Ga2 Rh1 (I4/mcm) was studied in DFT-PBEsol, where its theoretical energy band gap equals 0.00 eV.
Within HSE03, scandium dioxide (ScO2) (P-1) (+3% [001] uniaxial strain) is found to have a mean atomic volume of 11.0 Å3/atom.
Within hybrid DFT (HSE06), Cs1 P2 Rb1 Zn2 (P-3m1) is found to have a unit-cell edge length a of 7.139 Å, a lattice parameter b of 4.122 Å, a unit-cell edge length c of 11.28 Å, a crystallographic density D_x of 4.114 g/cm3, a mean nearest-neighbor separation of 2.816 Å and a mean separation ⟨d⟩ between phosphorus and its 3 closest neighbors of 2.380 Å.
Mg1 Se1 Te1 Zn1 (R3m) was studied in MGGAC (remark: doubtful), where its electron band mass equals 0.39 m0.
calcium metagermanate (CaGeO3) (Pm-3m) (at the lattice parameters of CaSiO3) was studied in DFT (r2SCAN), where its mean nearest-neighbor separation equals 1.933 Å and its average Ge-site bond length (6 nearest neighbors) equals 1.785 Å.
Within SevenNet-l3i5 (machine-learned potential), B1 Br2 O3 Rb1 Zn2 (R32) is found to have a frequency of the lowest Γ-point optical mode (negative values denote imaginary frequencies) of 31.71 cm-1.
AlGa3P2AsSb (Pmm2) was studied in PBEsol+D3(BJ)-ATM+SOC (remark: doubtful), where its electron band mass equals 0.16 m0.
P5 Ta3 (Cmcm) ((010)-plane biaxial strain: -1.5%) was studied in DFT-PBEsol (remark: doubtful: this method may have relaxed the cell to another structure than the given one), where its density of states within about 0.4 eV of the Fermi energy equals 0.440 states/eV per atom, its strain energy per atom equals 4.891 meV atom⁻¹ and its average in-plane normal stress (+ tensile, − compressive) equals -2.901 GPa.
Ca4 O8 Si1 Ti1 (Cmmm) was studied in DFT (r2SCAN) (remark: doubtful: the cell and its end members may not have kept one structure), where its mixing enthalpy with respect to I4/mmm Ca2SiO4 and I4/mmm Ca2TiO4 equals -21.51 meV atom⁻¹.
Al1 Ga3 Ge2 Rb4 Si2 (Imm2) was studied in PET-MAD-S 1.6+D3(BJ) (machine-learned potential), where its mean atomic volume equals 29.1 Å3/atom.
Within DFT (r2SCAN), BeZn3S4 (P-43m) (+0.8% uniaxial strain along [001]) is found to have a strain energy per atom of 0.267 meV atom⁻¹ and a σ_uniaxial (tensile > 0) of 0.592 GPa.
MgLiAgTiSe4 (I-4) was studied in vdW-DF, where its bulk modulus B equals 34 GPa.
Cd1 Mg1 P3 Sb1 Si2 (P1) was studied in PET-OMat-S (machine-learned potential), where its aggregate shear-wave velocity V_S equals 2.938 km/s and its Debye temperature Θ_D from the average sound velocity equals 340.6 K.
Cd1 Mg1 Te3 Zn1 (R3m) was studied in DFT (r2SCAN), where its enthalpy of formation equals -0.71 eV atom⁻¹.
Within Stillinger-Weber (force field), Hg6STe5 (C222) is found to have a bulk modulus B of 46 GPa.
Within DFT (r2SCAN), Fe2Pt3Ni (C2/m) is found to have an enthalpy of formation of -0.31 eV atom⁻¹.